First-principles data

Calculations on monoclinic BaCa2O8Sr (C2/m, no. 12) with r2SCAN+D3(BJ) (remark: doubtful: the cell and its end members may not have kept one structure) yield an energy relative to the composition-weighted average of SrCaO4 and BaCaO4 in their C2/m forms of 10.21 meV/atom.